We ran rev-vdW-DF2 on MgNa$_{2}$F$_{4}$ (C2/m, no. 12) and found that its net moment is 0.00 μB/atom. We ran r2SCAN meta-GGA on NbH3 (Pm-3n) and found that its net moment is 0.00 μB/atom. When SnMgNa$_{2}$S$_{4}$ (I$\bar{4}$2m, no. 121) is calculated with r2SCAN meta-GGA, the net moment is 0.00 μB/atom. When Ga$_{2}$Si$_{2}$O$_{7}$ (C2/m, no. 12) is calculated with HSE06 hybrid DFT, the net moment is 0.00 μB/atom. When Zr$_{2}$LiN$_{2}$Br$_{2}$ (R$\bar{3}$m, no. 166) is calculated with rev-vdW-DF2, the net moment is 0.00 μB/atom. When cinnabar-type HgTe is calculated with r²SCAN+D4, the net moment is 0.00 μB/atom. When Ti3Tc2Si3C (P63/mcm) is calculated with r2SCAN meta-GGA, the net moment is 0.00 μB/atom. We ran r²SCAN+rVV10 on In$_{7}$N$_{5}$ (P3m1, no. 156) and found that its net moment is 0.00 μB/atom.